Compound  System  Functional  Remark  Energy of the adsorbed products relative to the separated reactants [eV]  Overall energy change of reaction from isolated reactants to isolated products [eV]  E_des of the gaseous product [eV]
methylated amorphous SiO2 (a model of SiOCH), with 2.8 Si-CH3 and 1.4 OH per nm², carrying the product of O-H* + Mo(MeCp)(CO)2(NO) → O-Mo(CO)2(NO)* + MeCpH  reaction Mo(CO)2(NO)* + H2 → Mo(CO)(NO)(H2)* + CO, 1.45 nm² of surface per supercell  ωB97M-V//r2SCAN+rVV10  not checked against measurements; one patch of a glass that a learned potential made; the slab may have a lower form  0.85  0.94  0.09